crystal & space group & case & theory & remark & smallest iridium–iridium separation at maximum stress between atoms that were neighbours at zero strain [angstrom] & max. Ir-Ir interatomic distance at max. stress (zero-strain neighbor list) [angstrom] \\
\hline
Ir & No. 225 & in shear on (110) along [1-10], other stresses relaxed & DFT (r2SCAN) & past the first instability in r2SCAN & 2.6 & 2.97 \\